Computed values

Crystal, Space group, Case, Method, Remark, Result
phosphorus on the indium site near the Al2O3/InP(001) interface (In-terminated InP), -, "0.4 Å into the InP from interface 1, the upper cation-terminated (001) face of InP against Al2O3, at a site bonded to 3 O + 2 P, Fermi level at the VBM of InP, against black P and tetragonal In", HSE06, one site in one model; includes a wider rearrangement of the stack; a hybrid's energy for a metal is a doubtful reference; not checked against measurements, "formation energy, charge state +2 -0.44 eV"
β-Si3N4(0001) with 6.0 × 10¹⁴ F/cm² and 6.0 × 10¹⁴ NH/cm², -, "etch step (*N)SiF3 + H2O(g) → *NH + SiF3(OH)(g) (H2O breaking the last Si-N back bond; once the site has reacted with 2 HF), 1.50 nm² cell", transition-state theory on HSE06-D3(BJ)//r²SCAN+rVV10 with a ωB97M-V cluster correction, r2SCAN+rVV10 missed its lab check on barriers, log10 of the elementary-step rate per free surface site in s⁻¹ from the gas at p = 1 Torr and T = 25 °C -17.2; log10 of the elementary-step rate per free surface site in s⁻¹ from the gas at p = 1 Torr and T = 250 °C -9.1; log10 of the elementary-step rate per free surface site in s⁻¹ from the gas at p = 1 Torr and T = 600 °C -4.7; log₁₀[k(25 °C)/s⁻¹] for reaction from the adsorbed complex -14.2; log₁₀[k(250 °C)/s⁻¹] for reaction from the adsorbed complex -3.5; log₁₀[k(600 °C)/s⁻¹] for reaction from the adsorbed complex 2.2
gas-phase dissociative electron attachment e⁻ + Zr(MeCp)(OMe) → Zr(MeCp) + OCH3⁻, -, -, CCSD(T)//ωB97X-D3(BJ), not checked against measurements; a ground state's spin is unsure, thermochemical threshold at 0 K 3.85 eV
"substoichiometric antipolar Pbca ZrO2 missing 1.56% of its oxygen atoms, with the vacancies uncompensated", -, "clamped to the polar phase's (111) plane at 0% biaxial strain, in its own lowest orientation, Zr32O63 cell", HSE06 on r²SCAN+rVV10 geometries, not checked against measurements, relative energy with respect to the ferroelectric Pca2_1 film -8.0 meV per formula unit
amorphous indium gallium zinc oxide with an atomic ratio of In:Ga:Zn = 2:1:3, -, "H atom (of a hydroxyl; nearest O at 0.985 and 2.54 Å; its O has Zn at 2.06 Å (which has 4 O), In at 2.17 Å (5 O), In at 2.50 Å (6 O); H at 1.62 Å) at two interstitial H from a split H2 (charge 0; as one H on metal and a hydroxyl; the metals nearest to either H are Zn at 1.7 Å, Zn at 1.8 Å, Zn at 2.2 Å, In at 2.6 Å and In at 2.8 Å)", LAK on r²SCAN geometries, "such values missed their lab check, which had only other elements; a learned potential made the glass", ²H NMR quadrupolar coupling parameter C_Q 0.238 MHz; electric field gradient asymmetry parameter 0.07
polar orthorhombic HfO2, Pca21, "F_{O}-N_{O} associate, charge +1, spin 1/2, on the O site with 3 Hf at a mean 2.10 Å and the O site with 3 Hf at a mean 2.10 Å, about C1 symmetry, nucleus: O with 3 Hf at 2.03 to 2.17 Å, 2.63 Å from the atom with the most spin", PBEsol on HSE06 geometries, the electron may be partly the host's own, isotropic hyperfine interaction with the oxygen-17 nucleus -13.6 MHz; anisotropic part b of the ¹⁷O hyperfine interaction (A∥ = a_iso + 2b) -10.2 MHz; eQV_zz/h at the ¹⁷O nucleus 1.60 MHz; integrated spin magnetization in the atom's Voronoi volume 0.064 electrons
baddeleyite (ZrO2), -, "Si_{Zr}-Va_{O} associate, charge 0, on the O site with 3 Zr at 2.05 to 2.16 Å", r2SCAN, such values missed their lab check, initial-state O 1s core-level binding energy shift relative to the pristine crystal for an atom 3.0 Å from the defect center (higher value of 2 inequivalent site types at that distance) 0.17 eV; initial-state O 1s core-level shift ΔEB with respect to the perfect crystal for the atom at 3.1 Å from the defect centre 0.48 eV; initial-state O 1s core-level shift ΔEB with respect to the perfect crystal for the atom at 3.2 Å from the defect centre 0.14 eV; initial-state O 1s core-level shift ΔEB with respect to the perfect crystal for the atom at 3.4 Å from the defect centre 0.13 eV; initial-state O 1s core-level shift ΔEB with respect to the perfect crystal for the atom at 3.5 Å from the defect centre -0.60 eV; initial-state O 1s core-level shift ΔEB with respect to the perfect crystal for the atom at 4.0 Å from the defect centre 0.03 eV
"attack of HF2⁻, accompanied by NH4⁺, that cleaves the Si–Ge bond of Si(GeH3)3-GeH3 (a molecular model of SiGe) in water", -, "3 further explicit waters, etchant at 1 mol/L, its parts already together, direct path with no adduct", r²SCAN-D4/SMD//B3LYP-D4, this method missed its lab check; the change with temperature is unreliable; ωB97M-V's barriers for Ge and SiGe are far above those from measured etch rates, lg(k/s⁻¹) per bond from Eyring theory at 80 °C and c(preassociated etchant) = 1 mol/L -5.6
InGaZnO4 (R3m) with Se on 1.56% of the O sites (7.7×10²⁰ cm⁻³), -, "crystal with Ga and Zn in separate layers, periodic array of neutral dopants, site beside 1 Ga and 3 Zn, at the undoped r2SCAN lattice, a competing form, moved to the site beside 1 Zn and 3 In, site symmetry 3m", r2SCAN, not checked against measurements, energy relative to the preferred configuration with 3m site symmetry 0.27 eV; avg. NN bond length at the Se atom 2.450 Å; shortest Se nearest-neighbor distance 2.246 Å; d_max(Se–NN) 2.518 Å; displacement of the Se atom from its ideal lattice site 0.26 Å
amorphous In-Ga-Zn oxide (In:Ga:Zn = 5:1:3), -, "H atom (neighbours Ga at 1.63 Å (which has 4 O), Zn at 1.72 Å (4 O); nearest O at 2.42 and 2.45 Å) at an O vacancy holding two H (charge 0; as two H on metals; the missing O was bonded to 2 In, 1 Ga and 1 Zn; nearest metals Zn at 2.1 Å, Ga at 2.1 Å, In at 2.2 Å, In at 2.3 Å and In at 3.4 Å)", r2SCAN, "such values missed their lab check, which had only other elements; a learned potential made the glass", ²H NMR quadrupolar coupling parameter C_Q 0.075 MHz; electric field gradient asymmetry parameter 0.27
inward diffusion of Cl at the Al-terminated (110) surface of the γ phase of TiAl, -, "indices of the four-atom cell, 1.5 Cl atoms/nm², from its most stable site on the surface to that up to 2.15 Å deep", BEEF-vdW on rescaled rev-vdW-DF2 geometries, not checked against measurements; the saddle leads to a state with a displaced host atom, overall electronic energy barrier (w/o ZPVE) 4.35 eV
H-decorated N_Si near the (001) Si–Si4O5N2 interface, -, 2.1 Å into the Si from interface 1, r2SCAN, one site in one model; one charge is only metastable; the defect moves or rebonds away from this site; its rebonding leaves an atom further out short of a bond; its depth differs with its charge; the same calculation in HSE06 missed its lab check, thermodynamic transition level ε(-1/-2) relative to the Si valence band maximum 1.24 eV